crystal & symmetry & case & functional & remark & result \\
\hline
Ir-Rh-In compound IrRhIn2 & Fm-3m & (110) face, 6.8 Å thin film & PBEsol+DMFT & - & calculated bandgap energy 0.00 eV \\
TiNb5Ta2C6 & Amm2 & - & r²SCAN & - & heat of formation -0.70 eV atom⁻¹ \\
V-Pd-Ni compound VPdNi6 & P4/mmm & neutral Ni_Pd center, supercell of 32 atoms & r²SCAN & doubtful & average outward displacement of the defect's nearest neighbors -0.057 Å; maximum host-atom displacement Δr_max 0.061 Å \\
Mg-Ir-Rh-Al compound MgIrRhAl & F-43m & (110) face, 8.5 Å thin film & PET-OMat-S (machine-learned potential) & - & surface energy 1.82 J/m^2 \\